First-principles data

When polar orthorhombic ZrO2 (space group Pca2_1) with 6.25% of the cations replaced by Y and 3.12% by W (stress-free, one quasi-random Zr29Y2WO64 cell, uniform polarization reversal with the polar and spacer layers swapping roles) is calculated with GGA-PBEsol (remark: not checked against measurements), the ΔE_sw (switching barrier) is 31.9 meV per formula unit, the energy difference between the reversed and initial states at fixed dopant positions is 0.4 meV per formula unit and the spontaneous polarization P_s (half the switched charge along c) is 53.4 μC/cm2.
When Gd-substituted polar orthorhombic HfO2 with Gd on 6.25% of cation sites and 1.56% of the O sites vacant to compensate it ((111) film at 0% biaxial strain, one quasi-random Hf30Gd2O63 cell, lowest unconstrained path found for polarization reversal in 32 formula units) is calculated with r²SCAN+rVV10 (remark: not checked against measurements), the ΔE_sw (switching barrier) is 48.3 meV per formula unit.
When Sc-substituted polar orthorhombic HfO2 with Sc on 6.25% of cation sites and 1.56% of the O sites vacant to compensate it ((111) film at 0% biaxial strain, one quasi-random Hf30Sc2O63 cell, uniform polarization reversal with oxygen crossing the cation planes, through Pbcm) is calculated with GGA-PBEsol (remark: not checked against measurements), the ΔE_sw (switching barrier) is 167.6 meV per formula unit, the energy difference between the reversed and initial states at fixed dopant positions is 1.7 meV per formula unit and the spontaneous polarization P_s (half the switched charge along c) is 67.2 μC/cm2.
We ran GGA-PBEsol on Al-substituted wurtzite ZnO (cation-site fraction 4.17%) with compensating cation vacancies (cation-site fraction 2.08%) (stress-free, one quasi-random Zn45Al2O48 cell, lowest unconstrained path found for polarization reversal in 48 formula units) (remark: not checked against measurements) and found that its ΔE_sw (switching barrier) is 46.3 meV per formula unit.
When wurtzite GaN with Zn on 16.7% of the cation sites and Si on 16.7% of the cation sites ((0001) film at 0% biaxial strain, one quasi-random Ga32Zn8Si8N48 cell, lowest unconstrained path found for polarization reversal in 48 formula units) is calculated with GGA-PBEsol (remark: not checked against measurements), the ΔE_sw (switching barrier) is 107.4 meV per formula unit.
When polar orthorhombic ZrO2 (Pca2₁) with N on 3.12% of anion sites, charge-compensated by vacancies on 1.56% of O sites ((001) film at -2% biaxial strain, Zr32O61N2 cell, uniform polarization reversal with the polar and spacer layers swapping roles) is calculated with r²SCAN+rVV10 (remark: not checked against measurements), the ΔE_sw (switching barrier) is 56.0 meV per formula unit, the energy difference between the reversed and initial states at fixed dopant positions is 39.3 meV per formula unit and the spontaneous polarization P_s (half the switched charge along c) is 57.0 μC/cm2.
We ran HSE06 on r²SCAN+rVV10 geometries on wurtzite AlN with 8.33% Ca and 8.33% Hf on the cation sublattice ((0001) film at -1% biaxial strain, one quasi-random Al40Ca4Hf4N48 cell, uniform polarization reversal through the layered hexagonal structure) (remark: not checked against measurements) and found that its ΔE_sw (switching barrier) is 433.9 meV per formula unit.
When wurtzite ZnO with 8.33% Na and 8.33% Y on the cation sublattice (stress-free, one quasi-random Zn40Na4Y4O48 cell, uniform polarization reversal through the layered hexagonal structure) is calculated with HSE06 on r²SCAN+rVV10 geometries (remark: not checked against measurements), the ΔE_sw (switching barrier) is 81.0 meV per formula unit.
We ran r²SCAN on Sc-substituted polar orthorhombic Hf0.5Zr0.5O2 with Sc on 12.5% of cation sites and 3.12% of the O sites vacant to compensate it ((001) film at -2% biaxial strain, one quasi-random Hf14Zr14Sc4O62 cell, uniform polarization reversal through the tetragonal structure) (remark: not checked against measurements; the polar phase is strongly distorted) and found that its ΔE_sw (switching barrier) is 28.3 meV per formula unit, its energy difference between the reversed and initial states at fixed dopant positions is 10.1 meV per formula unit and its spontaneous polarization P_s (half the switched charge along c) is 44.0 μC/cm2.
When Sr-substituted polar orthorhombic Hf0.25Zr0.75O2 with Sr on 6.25% of cation sites and 3.12% of the O sites vacant to compensate it (stress-free, one quasi-random Zr23Hf7Sr2O62 cell, uniform polarization reversal with oxygen crossing the cation planes, through Pbcm) is calculated with GGA-PBEsol (remark: not checked against measurements), the ΔE_sw (switching barrier) is 124.8 meV per formula unit, the energy difference between the reversed and initial states at fixed dopant positions is 0.3 meV per formula unit and the spontaneous polarization P_s (half the switched charge along c) is 62.3 μC/cm2.
We ran HSE06 on r²SCAN+rVV10 geometries on polar orthorhombic (Pca21) HfO2 with Y on 6.25% of the cation sites, Gd on 6.25% of the cation sites and compensating vacancies on 3.12% of the O sites (stress-free, one quasi-random Hf28Y2Gd2O62 cell, uniform polarization reversal through the tetragonal structure) (remark: not checked against measurements) and found that its ΔE_sw (switching barrier) is 39.8 meV per formula unit.
We ran r²SCAN on polar orthorhombic (Pca21) HfO2 with Sr on 3.12% of the cation sites, compensating vacancies on 1.56% of the O sites and uncompensated vacancies on 1.56% of the O sites (stress-free, one quasi-random Hf31SrO62 cell, uniform polarization reversal with oxygen crossing the cation planes, through Pbcm) (remark: not checked against measurements) and found that its ΔE_sw (switching barrier) is 172.6 meV per formula unit, its energy difference between the reversed and initial states at fixed dopant positions is 8.2 meV per formula unit and its spontaneous polarization P_s (half the switched charge along c) is 67.1 μC/cm2.
When polar orthorhombic (Pca21) Hf0.75Zr0.25O2 with Ga on 12.5% of the cation sites and compensating vacancies on 3.12% of the O sites (stress-free, one quasi-random Hf21Zr7Ga4O62 cell, uniform polarization reversal with oxygen crossing the cation planes, through Pbcm) is calculated with r²SCAN+rVV10 (remark: not checked against measurements; includes an atom's hop to another site), the ΔE_sw (switching barrier) is 154.2 meV per formula unit, the energy difference between the reversed and initial states at fixed dopant positions is 19.0 meV per formula unit and the spontaneous polarization P_s (half the switched charge along c) is 76.4 μC/cm2.
We ran r²SCAN on wurtzite GaN with 8.33% Be and 8.33% Si on the cation sublattice (stress-free, one quasi-random Ga40Be4Si4N48 cell, uniform polarization reversal through the layered hexagonal structure) (remark: not checked against measurements) and found that its ΔE_sw (switching barrier) is 463.3 meV per formula unit, its energy difference between the reversed and initial states at fixed dopant positions is -2.0 meV per formula unit and its spontaneous polarization P_s (half the switched charge along c) is 137.1 μC/cm2.
When layered La-doped Pca2₁ HfO2, La on 6.25% of cation sites filling adjacent cation planes ⊥ b in turn, with compensating vacancies on 1.56% of O sites (stress-free, Hf30La2O63 cell, lowest unconstrained path found for polarization reversal in 32 formula units) is calculated with DFT-LDA (remark: not checked against measurements), the ΔE_sw (switching barrier) is 47.3 meV per formula unit.
When polar orthorhombic (Pca21) Hf0.5Zr0.5O2 with Mg on 6.25% of the cation sites and compensating vacancies on 3.12% of the O sites ((001) film at -2% biaxial strain, one quasi-random Hf15Zr15Mg2O62 cell, uniform polarization reversal through the tetragonal structure) is calculated with HSE06 on r²SCAN+rVV10 geometries (remark: not checked against measurements), the ΔE_sw (switching barrier) is 27.7 meV per formula unit.
We ran DFT-LDA on Be-substituted polar orthorhombic ZrO2 with Be on 3.12% of cation sites and 1.56% of the O sites vacant to compensate it ((111) film at +2% biaxial strain, one quasi-random Zr31BeO63 cell, uniform polarization reversal through the tetragonal structure) (remark: not checked against measurements) and found that its ΔE_sw (switching barrier) is 27.4 meV per formula unit, its energy difference between the reversed and initial states at fixed dopant positions is 13.2 meV per formula unit and its spontaneous polarization P_s (half the switched charge along c) is 45.2 μC/cm2.
When Ti-substituted Pca2₁ Hf0.5Zr0.5O2, 12.5% of cation sites ((001) film at -2% biaxial strain, one quasi-random Hf14Zr14Ti4O64 cell, uniform polarization reversal with the polar and spacer layers swapping roles) is calculated with r²SCAN+rVV10 (remark: not checked against measurements), the ΔE_sw (switching barrier) is 71.2 meV per formula unit, the energy difference between the reversed and initial states at fixed dopant positions is 0.5 meV per formula unit and the spontaneous polarization P_s (half the switched charge along c) is 62.7 μC/cm2.
We ran r²SCAN on wurtzite Al0.67Sc0.33N doped with 16.7% Y on the cation sites ((0001) film at -2% biaxial strain, one quasi-random Al24Sc16Y8N48 cell, uniform polarization reversal through the layered hexagonal structure) (remark: not checked against measurements) and found that its ΔE_sw (switching barrier) is 294.8 meV per formula unit and its energy difference between the reversed and initial states at fixed dopant positions is -1.0 meV per formula unit.
We ran DFT-LDA on wurtzite ZnO with 4.17% Na and 4.17% B on the cation sublattice (stress-free, one quasi-random Zn44Na2B2O48 cell, uniform polarization reversal through the layered hexagonal structure) (remark: not checked against measurements) and found that its ΔE_sw (switching barrier) is 143.7 meV per formula unit, its energy difference between the reversed and initial states at fixed dopant positions is 0.1 meV per formula unit and its spontaneous polarization P_s (half the switched charge along c) is 90.1 μC/cm2.
We ran r²SCAN+rVV10 on polar orthorhombic (Pca21) ZrO2 with Y on 6.25% of the cation sites and V on 6.25% of the cation sites (stress-free, one quasi-random Zr28Y2V2O64 cell, lowest unconstrained path found for polarization reversal in 32 formula units) (remark: not checked against measurements; the path passes a structure below both polar states; its saddle is one of uniform reversal) and found that its ΔE_sw (switching barrier) is 1.2 meV per formula unit.
We ran r²SCAN+rVV10 on polar orthorhombic (Pca21) Hf0.5Zr0.5O2 with Sn on 6.25% of the cation sites ((111) film at +2% biaxial strain, one quasi-random Hf15Zr15Sn2O64 cell, uniform polarization reversal with oxygen crossing the cation planes, through Pbcm) (remark: not checked against measurements) and found that its ΔE_sw (switching barrier) is 171.0 meV per formula unit, its energy difference between the reversed and initial states at fixed dopant positions is 4.6 meV per formula unit, its spontaneous polarization P_s (half the switched charge along c) is 74.0 μC/cm2 and its projection of the spontaneous electric polarisation onto the film normal is 42.3 μC/cm2.
When Sr-substituted polar orthorhombic Hf0.5Zr0.5O2 with Sr on 3.12% of cation sites and 1.56% of the O sites vacant to compensate it ((001) film at -1% biaxial strain, one quasi-random Zr16Hf15SrO63 cell, uniform polarization reversal with the polar and spacer layers swapping roles) is calculated with r²SCAN+rVV10 (remark: not checked against measurements), the ΔE_sw (switching barrier) is 63.0 meV per formula unit, the energy difference between the reversed and initial states at fixed dopant positions is 24.4 meV per formula unit and the spontaneous polarization P_s (half the switched charge along c) is 52.3 μC/cm2.
When wurtzite GaN with Zn on 16.7% of the cation sites and Zr on 16.7% of the cation sites ((0001) film at -2% biaxial strain, one quasi-random Ga32Zn8Zr8N48 cell, uniform polarization reversal through the layered hexagonal structure) is calculated with r²SCAN+rVV10 (remark: not checked against measurements), the ΔE_sw (switching barrier) is 460.6 meV per formula unit, the energy difference between the reversed and initial states at fixed dopant positions is -4.0 meV per formula unit and the spontaneous polarization P_s (half the switched charge along c) is 131.2 μC/cm2.